Calculated properties

HfPtS4 (P2/m)
functional: DFT (LDA)
mean electron effective mass: 0.43 m_e

wurtzite GaP (P63mc)
functional: DFT-PBEsol
mean electron effective mass: 0.18 m_e
expt.: GaP (zincblende, F-43m): electron mass = 0.35 m_e

Cd4ZnHgTe6 (Pm)
functional: r2SCAN+D3(BJ)
mean electron effective mass: 0.07 m_e

ZrSn3S8 (No. 166), +1.5% (0001) biaxial strain
functional: DFT-r2SCAN
mean electron effective mass: 0.48 m_e

ordered Sc0.5In0.5N (No. 166)
functional: DFT (LDA)
mean electron effective mass: 0.69 m_e

ScYO3 (No. 161), -0.75% [0001] uniaxial strain
functional: DFT-r2SCAN
mean electron effective mass: 1.18 m_e

ordered Ge2.5Si0.5N4 (No. 216), -2% (001) biaxial strain
functional: DFT-PBEsol
mean electron effective mass: 0.36 m_e

BaAg2ZrTe4 (No. 35), P = 4 GPa
functional: DFT-PBE
mean electron effective mass: 0.34 m_e

GeTeO4 (No. 65), P = 5 GPa
functional: MS2
mean electron effective mass: 0.81 m_e

cubic double perovskite Ba2BiSbO6
functional: DFT-PBE
mean electron effective mass: 0.31 m_e

Sb2Ge3O9, sheet
functional: DFT (LDA)
mean electron effective mass: 5.63 m_e

rhombohedral In2O3, +3.6% (0001) biaxial strain
functional: DFT-PBEsol
mean electron effective mass: 0.10 m_e
expt.: unstrained In2O3 (Ia-3): electron mass = 0.3 m_e (density-of-states)

In2GaAlN4 (No. 8)
functional: vdW-DF2
mean electron effective mass: 0.12 m_e

tetragonal K2SnCl6, +1.5% [001] uniaxial strain
functional: DFT (LDA)
mean electron effective mass: 0.56 m_e

Pb2ZrSnO6 (No. 123)
functional: DFT-PBEsol
mean electron effective mass: 0.27 m_e

LaYAlGaO6 (No. 146), -1.5% (0001) biaxial strain
functional: DFT-r2SCAN
mean electron effective mass: 3.82 m_e